Simulation summary

Crystal, Symmetry, System, Method, Remark, Result
Heusler MnCo₂Si, Fm3̄m, -, DFT-HSE06, -, softest optical mode frequency at q = 0 (negative if unstable) 277.8 cm^-1
Sc₂TiSe₄, Cmmm, constrained to the Sc₂HfSe₄ lattice, DFT-r2SCAN, -, theoretical E_g 0.0 eV
Na₂YScSe₂S₂, P2/m, -, DFT-HSE06, -, average volume per atom 23 Å^3/atom
GaAlN₂, P4/nmm, at 10 GPa, DFT-r2SCAN, -, average volume per atom 9 Å^3/atom
Sc₂SeS, R3m, -, DFT (LDA), -, average DOS within approximately ±0.4 eV of the Fermi level 0.365 states/eV per atom
Mg₂AsP₇, P1, under biaxial strain of +2% in the (001) plane, PBEsol0+SOC, -, theoretical minimum direct energy gap 1.822 eV; total energy per atom referenced to zero strain 5.779 meV/atom; mean in-plane normal stress in the tension-positive convention 2.293 GPa
ScNbRuFe, F4̄3m, -, DFT-HSE06, -, elastic tensor component C44 96.10 GPa; VRH Poisson's ratio 0.257; longitudinal sound speed in the polycrystalline material 6.558 km s⁻¹; aggregate shear-wave velocity V_S 3.751 km s⁻¹; Debye temperature from elastic constants 501.8 K
HgCd3Se3Te, P3m1, on the lattice of HgZn3Se3Te, DFT-HSE06, -, theoretical E_g 0.7 eV
Cu2SiO4, I-42d, -, MS-B86bl, -, magnetic moment per atom 0.3 μB per atom
KLuO₂, P6₃/mmc, shear strain of +6.75% between the [11̄00] and [112̄0] directions, DFT-HSE06, -, softest optical mode frequency at q = 0 (negative if unstable) 38.81 cm^-1
BaSr₂CaSe₄, Cmmm, "under biaxial strain of +1.5% in the (010) plane, other dimensions fixed", DFT-HSE06, -, theoretical E_g 3.0 eV
SrAuGe₃, I4mm, -, HISS, -, softest optical mode frequency at q = 0 (negative if unstable) 76.74 cm^-1
Ga₃AlN₃As, Cm, -, HISS, doubtful, theoretical E_g 0.6 eV
RbYIn₂I₆, R3, -, DFT-r2SCAN, -, theoretical E_g 2.7 eV
In₂AlGaSbAs₃, Cm, -, DFT-HSE06, -, average volume per atom 27 Å^3/atom
InBi (indium bismuthide), P4/nmm, -, HISS, -, average DOS within approximately ±0.2 eV of the Fermi level 0.185 states/eV per atom
MgHg₂SSe₂, P3m1, -, PET-OMat-S (machine-learned potential), -, softest optical mode frequency at q = 0 (negative if unstable) -71.65 cm^-1
InGa₂AlAs₄, Pmm2, -, DFT-r2SCAN, -, ΔE_f -0.5 eV atom⁻¹
KAuS, Cmcm, -, DFT-HSE06, -, theoretical minimum direct energy gap 3.169 eV
Sc₃HfZr₂Ni₆, C2/m, under biaxial strain of -1% in the (001) plane, HISS, -, theoretical E_g 0.0 eV
WRuAl2, Amm2, -, DFT-r2SCAN, -, average volume per atom 14 Å^3/atom
BaSrPt₂Ge₆, Amm2, -, DFT-HSE06, -, softest optical mode frequency at q = 0 (negative if unstable) 83.34 cm^-1
BaLi3, Pmmm, on the lattice of BaMg3, DFT-PBEsol, -, theoretical E_g 0.0 eV
K₂Tl₃InBr₆, C2, -, DSH, -, theoretical E_g 4.1 eV